DFT results

DFT (PBE) predicts that the (11-20) facet of trigonal Ga2AlAs2Sb (P3m1) (10.4 Å slab) has a calculated band gap of 0.8 eV. DFT (PBE) predicts that a free-standing 2D crystal of trigonal PtSeTe (P3m1) (1L nanosheet) has a calculated band gap of 1.0 eV. PBEsol+D3(BJ) predicts that cubic Cd4TeS3 (P-43m) has a calculated band gap of 0.6 eV. HSE06@PBE predicts that the (010) facet of monoclinic Al4PAs3 (Cm) (6.0 Å slab) has a calculated band gap of 1.0 eV.